{"compound": "Cu2Bi5Cs3S10", "space_group": "Pnnm, orthorhombic", "method": "r2SCAN+rVV10", "mean Bader effective charge Q_B of Cs [e]": 0.81, "mean Bader effective charge Q_B of Bi [e]": 1.35, "mean Bader effective charge Q_B of Cu [e]": 0.46, "mean Bader effective charge Q_B of S [e]": -1.01}
{"compound": "Sn2NbTi3", "space_group": "Cmmm, orthorhombic", "method": "DFT (r2SCAN)", "mean Bader effective charge Q_B of Ti [e]": 0.93, "mean Bader effective charge Q_B of Nb [e]": -0.23, "mean Bader effective charge Q_B of Sn [e]": -1.28}
{"compound": "Np2LiRbTe4", "space_group": "Cmcm, orthorhombic", "method": "r2SCAN+rVV10", "mean Bader effective charge Q_B of Rb [e]": 0.79, "mean Bader effective charge Q_B of Li [e]": 0.87, "mean Bader effective charge Q_B of Np [e]": 1.67, "mean Bader effective charge Q_B of Te [e]": -1.25}
{"compound": "LiAc2BiS5", "space_group": "Cmc21", "method": "DFT (r2SCAN)", "mean Bader effective charge Q_B of Li [e]": 0.88, "mean Bader effective charge Q_B of Bi [e]": 1.35, "mean Bader effective charge Q_B of Ac [e]": 2.09, "mean Bader effective charge Q_B of S [e]": -1.28}
{"compound": "PaAg5S5", "space_group": "C2/m, monoclinic", "method": "DFT (r2SCAN)", "mean Bader effective charge Q_B of Ag [e]": 0.44, "mean Bader effective charge Q_B of Pa [e]": 2.31, "mean Bader effective charge Q_B of S [e]": -0.91}
{"compound": "SnAu6CuSr2", "space_group": "C2/m, monoclinic", "method": "DFT (r2SCAN)", "mean Bader effective charge Q_B of Sr [e]": 1.51, "mean Bader effective charge Q_B of Cu [e]": 0.22, "mean Bader effective charge Q_B of Au [e]": -0.61, "mean Bader effective charge Q_B of Sn [e]": 0.44}
{"compound": "C5H7N3O3", "space_group": "P21/c, monoclinic", "method": "r2SCAN+rVV10", "mean Bader effective charge Q_B of C [e]": 0.76, "mean Bader effective charge Q_B of H [e]": 0.10, "mean Bader effective charge Q_B of O [e]": -0.74, "mean Bader effective charge Q_B of N [e]": -0.76}
{"compound": "InAg7Ba2", "space_group": "P-4m2, tetragonal", "method": "DFT (r2SCAN)", "mean Bader effective charge Q_B of Ba [e]": 1.31, "mean Bader effective charge Q_B of Ag [e]": -0.39, "mean Bader effective charge Q_B of In [e]": 0.08}
{"compound": "VCa2O4Br", "space_group": "Pbcm, orthorhombic", "method": "DFT (r2SCAN)", "mean Bader effective charge Q_B of Ca [e]": 1.64, "mean Bader effective charge Q_B of V [e]": 2.23, "mean Bader effective charge Q_B of O [e]": -1.18, "mean Bader effective charge Q_B of Br [e]": -0.79}
{"compound": "Ag9Mg2Sr", "space_group": "R-3m, rhombohedral", "method": "DFT (r2SCAN)", "mean Bader effective charge Q_B of Sr [e]": 1.42, "mean Bader effective charge Q_B of Mg [e]": 1.42, "mean Bader effective charge Q_B of Ag [e]": -0.47}
{"compound": "WFe4Al5", "space_group": "P4/mmm", "method": "DFT (r2SCAN)", "mean Bader effective charge Q_B of W [e]": -1.50, "mean Bader effective charge Q_B of Fe [e]": -1.01, "mean Bader effective charge Q_B of Al [e]": 1.11}
{"compound": "ZnYAsO", "space_group": "P4/nmm, tetragonal", "method": "DFT (r2SCAN)", "mean Bader effective charge Q_B of Y [e]": 2.15, "mean Bader effective charge Q_B of Zn [e]": 0.52, "mean Bader effective charge Q_B of As [e]": -1.24, "mean Bader effective charge Q_B of O [e]": -1.43}
{"compound": "C8H10N4", "space_group": "P21/c, monoclinic", "method": "r2SCAN+rVV10", "mean Bader effective charge Q_B of C [e]": 0.29, "mean Bader effective charge Q_B of H [e]": 0.29, "mean Bader effective charge Q_B of N [e]": -1.30}
{"compound": "Zn2Rb2AsP", "space_group": "P-6m2, hexagonal", "method": "r2SCAN+rVV10", "mean Bader effective charge Q_B of Rb [e]": 0.75, "mean Bader effective charge Q_B of Zn [e]": 0.41, "mean Bader effective charge Q_B of As [e]": -1.10, "mean Bader effective charge Q_B of P [e]": -1.20}
{"compound": "In2O3", "space_group": "Pbcn, orthorhombic", "method": "DFT (r2SCAN)", "mean Bader effective charge Q_B of In [e]": 1.95, "mean Bader effective charge Q_B of O [e]": -1.30}
{"compound": "IrBiSr2O6", "space_group": "R-3, rhombohedral", "method": "DFT (r2SCAN)", "mean Bader effective charge Q_B of Sr [e]": 1.63, "mean Bader effective charge Q_B of Bi [e]": 1.97, "mean Bader effective charge Q_B of Ir [e]": 2.00, "mean Bader effective charge Q_B of O [e]": -1.20}
{"compound": "Pd6Mn2Sb", "space_group": "C2/m, monoclinic", "method": "DFT (r2SCAN)", "mean Bader effective charge Q_B of Mn [e]": 0.94, "mean Bader effective charge Q_B of Pd [e]": -0.37, "mean Bader effective charge Q_B of Sb [e]": 0.34}
{"compound": "AuRh2Y6Te3", "space_group": "C2/m, monoclinic", "method": "r2SCAN+rVV10", "mean Bader effective charge Q_B of Y [e]": 1.70, "mean Bader effective charge Q_B of Rh [e]": -2.17, "mean Bader effective charge Q_B of Au [e]": -1.72, "mean Bader effective charge Q_B of Te [e]": -1.39}
{"compound": "Ir2Mg5Y", "space_group": "Immm, orthorhombic", "method": "DFT (r2SCAN)", "mean Bader effective charge Q_B of Y [e]": 1.72, "mean Bader effective charge Q_B of Mg [e]": 1.36, "mean Bader effective charge Q_B of Ir [e]": -4.25}
{"compound": "Li2Ag(CO3)2", "space_group": "P-1", "method": "DFT (r2SCAN)", "mean Bader effective charge Q_B of Li [e]": 0.90, "mean Bader effective charge Q_B of Ag [e]": 1.10, "mean Bader effective charge Q_B of C [e]": 2.38, "mean Bader effective charge Q_B of O [e]": -1.28}
{"compound": "RhOsSc2", "space_group": "Fm-3m, cubic", "method": "DFT (r2SCAN)", "mean Bader effective charge Q_B of Sc [e]": 1.55, "mean Bader effective charge Q_B of Os [e]": -1.78, "mean Bader effective charge Q_B of Rh [e]": -1.32}
{"compound": "Ta3MnS8", "space_group": "P63mc, hexagonal", "method": "DFT (r2SCAN)", "mean Bader effective charge Q_B of Mn [e]": 1.32, "mean Bader effective charge Q_B of Ta [e]": 2.12, "mean Bader effective charge Q_B of S [e]": -0.96}
{"compound": "Mg6ZnGa", "space_group": "Amm2", "method": "DFT (r2SCAN)", "mean Bader effective charge Q_B of Mg [e]": 1.23, "mean Bader effective charge Q_B of Zn [e]": -2.35, "mean Bader effective charge Q_B of Ga [e]": -2.49}
{"compound": "CuNi4Fe", "space_group": "Pmmm, orthorhombic", "method": "DFT (r2SCAN)", "mean Bader effective charge Q_B of Fe [e]": 0.42, "mean Bader effective charge Q_B of Ni [e]": -0.11, "mean Bader effective charge Q_B of Cu [e]": 0.01}